Calculated properties

Crystal, Symmetry, Theory, Result
Pd2AuAl2, Cmc21, r2SCAN meta-GGA, interband ε2 (3 eV) 11; interband ε2 (5 eV) 6.0
orthorhombic Au3PtSc4, Pmmm, r2SCAN meta-GGA, interband ε2 (0.5 eV) 46; interband ε2 (0.75 eV) 21; interband ε2 (1 eV) 11; interband ε2 (1.25 eV) 6.3; interband ε2 (1.5 eV) 5.8; interband ε2 (2 eV) 4.9
monoclinic Au4Zn5, C2/m, r2SCAN meta-GGA, interband ε2 (0.5 eV) 92; interband ε2 (0.75 eV) 52; interband ε2 (1 eV) 22; interband ε2 (1.25 eV) 19; interband ε2 (1.5 eV) 20; interband ε2 (2 eV) 15
Cu15Si4, I-43d, r2SCAN meta-GGA, interband ε2 (3 eV) 12; interband ε2 (5 eV) 6.1
hexagonal Al3Cu2PdZr3, P-62m, r2SCAN meta-GGA, interband ε2 (0.5 eV) 40; interband ε2 (0.75 eV) 43; interband ε2 (1 eV) 37; interband ε2 (1.25 eV) 35; interband ε2 (1.5 eV) 27; interband ε2 (2 eV) 20
BaAu4In2Ga, R-3m, r2SCAN meta-GGA, interband ε2 (3 eV) 10; interband ε2 (5 eV) 3.5
orthorhombic Cu2Pd5Sc, Pbam, r2SCAN meta-GGA, interband ε2 (3 eV) 13; interband ε2 (5 eV) 6.7
Pd6Au5Al, Immm, r2SCAN meta-GGA, interband ε2 (0.5 eV) 20; interband ε2 (0.75 eV) 30; interband ε2 (1 eV) 32; interband ε2 (1.25 eV) 31; interband ε2 (1.5 eV) 28; interband ε2 (2 eV) 17
tetragonal B2Nb2Ru, P4/mbm, r2SCAN meta-GGA, interband ε2 (3 eV) 22; interband ε2 (5 eV) 13
orthorhombic CoMn3, Cmcm, r2SCAN meta-GGA, interband ε2 (0.5 eV) 32; interband ε2 (0.75 eV) 29; interband ε2 (1 eV) 33; interband ε2 (1.25 eV) 32; interband ε2 (1.5 eV) 25; interband ε2 (2 eV) 26
orthorhombic Cu3Ge5La2, Ibam, r2SCAN meta-GGA, interband ε2 (3 eV) 15; interband ε2 (5 eV) 8.2
monoclinic S3Sc6SeSi2, C2/m, r2SCAN meta-GGA, interband ε2 (3 eV) 8.2; interband ε2 (5 eV) 6.5
rhombohedral Mg3Rh4Sn, R-3m, r2SCAN meta-GGA, interband ε2 (0.5 eV) 21; interband ε2 (0.75 eV) 22; interband ε2 (1 eV) 20; interband ε2 (1.25 eV) 20; interband ε2 (1.5 eV) 20; interband ε2 (2 eV) 15
orthorhombic CuGa2Hf, Cmcm, r2SCAN meta-GGA, interband ε2 (3 eV) 18; interband ε2 (5 eV) 14
Mg4Rh5Sn, P4/mmm, r2SCAN meta-GGA, interband ε2 (0.5 eV) 62; interband ε2 (0.75 eV) 38; interband ε2 (1 eV) 23; interband ε2 (1.25 eV) 20; interband ε2 (1.5 eV) 17; interband ε2 (2 eV) 15
orthorhombic BaCuSn2, Cmcm, r2SCAN meta-GGA, interband ε2 (3 eV) 13; interband ε2 (5 eV) 6.3
monoclinic Au4Pd5Ti, C2/m, r2SCAN meta-GGA, interband ε2 (3 eV) 13; interband ε2 (5 eV) 5.1
Sc4Rh2Zn, R-3m, r2SCAN meta-GGA, interband ε2 (3 eV) 11; interband ε2 (5 eV) 10
cubic GaIn3, Fm-3m, r2SCAN meta-GGA, interband ε2 (3 eV) 2.9; interband ε2 (5 eV) 0.73
tetragonal CrF2SeSn, P4/mmm, r2SCAN meta-GGA, interband ε2 (0.5 eV) 8.4; interband ε2 (0.75 eV) 9.6; interband ε2 (1 eV) 9.2; interband ε2 (1.25 eV) 13; interband ε2 (1.5 eV) 18; interband ε2 (2 eV) 19
tetragonal La2Rh2Y, P4/mbm, r2SCAN meta-GGA, interband ε2 (3 eV) 19; interband ε2 (5 eV) 5.5
monoclinic O6Re2Sc, P2_1/c, r2SCAN meta-GGA, interband ε2 (0.5 eV) 17; interband ε2 (0.75 eV) 13; interband ε2 (1 eV) 14; interband ε2 (1.25 eV) 12; interband ε2 (1.5 eV) 10; interband ε2 (2 eV) 6.2
tetragonal Cr2Ni9Zn, P4/mmm, r2SCAN meta-GGA, interband ε2 (0.5 eV) 86; interband ε2 (0.75 eV) 63; interband ε2 (1 eV) 55; interband ε2 (1.25 eV) 49; interband ε2 (1.5 eV) 49; interband ε2 (2 eV) 33
Sr2Ga7Al, P-4m2, r2SCAN meta-GGA, interband ε2 (3 eV) 21; interband ε2 (5 eV) 5.1